First-principles data

We ran ωB97X-D3(BJ) on the transition state for MoO$_{2}$Br$_{2}$ + cyclo[OSiH$_{2}$OSiH$_{2}$OSiH$_{2}$] → MoO$_{2}$(OSiH$_{2}$OSiH$_{2}$OSiH$_{2}$Br)Br in the gas phase (singlet path; second reactant: a molecular model of a siloxane ring of three Si; surface modeled: silica) and found that its d(Si–Br) of the forming bond is 2.42 Å and its Mayer bond order of the incipient Si···Br bond is 0.70.
We ran rev-vdW-DF2 on solid Ga(py)Br3 (molecular crystal, space group P21/c, 4 formula units per primitive cell) (remark: this method missed its lab check on differences between like compounds; this functional's sublimation energies depend on the pseudopotentials) and found that its energy of sublimation in the static-lattice approximation is 114.5 kJ mol⁻¹, its ΔH$_{sub}$(298 K) estimated as ΔE$_{static}$ − 2RT is 109.6 kJ mol⁻¹, its crystal dissociation energy into unrelaxed monomers is 121.7 kJ mol⁻¹ and its energy change upon gas-phase geometry optimization of a molecule extracted from the crystal is -7.1 kJ mol⁻¹.
When HF adsorbate on a hydroxylated monoclinic ZrO$_{2}$(001) surface with a bridging OH coverage of 7.5 per nm² (molecularly adsorbed at 0.93 per nm²) is calculated with HSE06-D3//r2SCAN+rVV10 (remark: not checked against measurements; at best metastable, as a reacted form is lower in r2SCAN+rVV10), the binding energy to the surface (negative if bound) is -0.47 eV.
We ran ωB97M-V//r2SCAN+rVV10 on the reaction Y* + 3 F* + Hhfac(g) → Y vacancy + YF2(hfac)(g) + HF(g) at a top Y atom (originally bonded to 8 F) on (010) YF$_{3}$ surface (simulation cell with a 1.66 nm² cross-section parallel to the surface) (remark: r2SCAN+rVV10 missed its lab check on which materials etch) and found that its overall reaction energy per atom removed is 5.82 eV.
When O$_{3}$(ads) → O$_{2}$(ads) + O(ads) on the Pt(111) surface is calculated with harmonic transition-state theory on RPBE//rev-vdW-DF2 (remark: it probably has a faster way to split), the lg(k$_{fwd}$/s⁻¹) at 200 °C is 11.2, the lg(k$_{fwd}$/s⁻¹) at 300 °C is 11.4, the lg(k$_{fwd}$/s⁻¹) at 400 °C is 11.6, the log10 of the reverse rate coefficient in s⁻¹ per surface site at 300 °C, for unit coverages of the reacting species is 1.0 and the log10 of the probability of reaction per surface impingement from the gas at 300 °C is 0.0.
We ran B3LYP-D4/C-PCM with no outer waters on the aqueous [YF$_{2}$(H$_{2}$O)$_{6}$]⁺ ion (dodecahedral geometry, singlet state) and found that its highest harmonic frequency is 3845 cm^-1.
We ran rev-vdW-DF2 on the splitting of surface-bound BOC(CH$_{3}$)(CHC(CH$_{3}$)(O)) into surface-bound acac and one B adatom on the (110) face of Mo (acac: acetylacetonate) and found that its length of the breaking B-O bond in the transition state is 2.14 Å, its TS imaginary mode frequency with a frozen slab (absolute value) is 260 cm^-1, its net Bader charge of the adsorbate at the transition state is -1.89 e and its ZPE difference between transition state and initial state is -0.03 eV.
When an isolated pair of neutral Cr and I atoms (lowest electronic state found, classical scattering by the repulsive part of the potential, by centre-of-mass energy) is calculated with scalar-relativistic CCSD(T) (remark: not checked against measurements; less sure, as one determinant describes the pair poorly), the elastic momentum-transfer cross section Q$_{m}$ at 3000 eV is 0.780 Å².